TiSe5 [Cmcm] was studied in r²SCAN+D4, where its density equals 4.98 g/cm^3, its energy relative to competing phases equals 5 meV atom⁻¹ and its DOS(EF) equals 0.01 per eV per atom.
Ni2Bi3 [R-3c] was studied in r²SCAN+rVV10, where its density equals 11.31 g/cm^3, its energy relative to competing phases equals 26 meV atom⁻¹, its cohesive energy per atom equals 3.45 eV atom⁻¹ and its DOS(EF) equals 0.54 per eV per atom.
Within DFT (r2SCAN), IrAg7 [Fm-3m] is found to have a density of 11.75 g/cm^3, an energy relative to competing phases of 168 meV atom⁻¹, a cohesive energy per atom of 3.23 eV atom⁻¹ and a DOS(EF) of 0.38 per eV per atom.
GdNpTe4 [Imm2] was studied in DFT (r2SCAN), where its density equals 7.89 g/cm^3, its energy relative to competing phases equals 15 meV atom⁻¹, its cohesive energy per atom equals 4.23 eV atom⁻¹ and its DOS(EF) equals 0.32 per eV per atom.
Within r²SCAN+U, Cu2Fe2Ge4O13 [P21/m] is found to have a density of 4.88 g/cm^3 and an energy relative to competing phases of 27 meV atom⁻¹.
Ho2O3 [Ia-3] was studied in r²SCAN+rVV10, where its density equals 8.68 g/cm^3 and its energy relative to competing phases equals -548 meV atom⁻¹. As measured, it has a density of 8.41 g/cm³.
Within DFT (r2SCAN), HfNbP [P-62m] is found to have a density of 10.02 g/cm^3, an energy relative to competing phases of 133 meV atom⁻¹, a cohesive energy per atom of 6.39 eV atom⁻¹ and a DOS(EF) of 0.964 per eV per atom.
Within DFT (r2SCAN), TmVO3 [Pnma] is found to have a density of 8.17 g/cm^3.
Rb2Mg5Ga3 [I4/mmm] was studied in DFT (r2SCAN), where its density equals 3.02 g/cm^3, its energy relative to competing phases equals 48 meV atom⁻¹, its cohesive energy per atom equals 1.94 eV atom⁻¹ and its DOS(EF) equals 0.51 per eV per atom.
Within DFT (r2SCAN), chalcopyrite CdSnAs2 is found to have a density of 5.57 g/cm^3, an energy relative to competing phases of -63 meV atom⁻¹ and a cohesive energy per atom of 2.72 eV atom⁻¹. In experiments on CdSnAs2 (I-42d), the density is 5.72 g/cm³ (chalcopyrite).
GdCuSi2 [Cmcm] was studied in DFT (r2SCAN), where its density equals 6.75 g/cm^3, its energy relative to competing phases equals 21 meV atom⁻¹, its cohesive energy per atom equals 4.93 eV atom⁻¹ and its DOS(EF) equals 0.23 per eV per atom.
pyroxene CaZnGe2O6 was studied in DFT (r2SCAN), where its density equals 4.82 g/cm^3, its energy relative to competing phases equals 10 meV atom⁻¹ and its cohesive energy per atom equals 4.99 eV atom⁻¹.
InAl3As4 [P-43m] was studied in DFT (r2SCAN), where its density equals 4.26 g/cm^3, its energy relative to competing phases equals 11 meV atom⁻¹ and its cohesive energy per atom equals 3.64 eV atom⁻¹.
Y6CN2 [C2/m] was studied in DFT (r2SCAN), where its density equals 4.89 g/cm^3, its energy relative to competing phases equals 51 meV atom⁻¹, its cohesive energy per atom equals 5.62 eV atom⁻¹ and its DOS(EF) equals 0.56 per eV per atom.
Within r²SCAN+rVV10, BaCu2SiS4 [I222] is found to have a density of 4.02 g/cm^3, an energy relative to competing phases of 48 meV atom⁻¹ and a cohesive energy per atom of 4.51 eV atom⁻¹.
Ho5AsS5 [C2/m] was studied in DFT (r2SCAN), where its density equals 6.93 g/cm^3, its energy relative to competing phases equals 2 meV atom⁻¹ and its DOS(EF) equals 0.25 per eV per atom.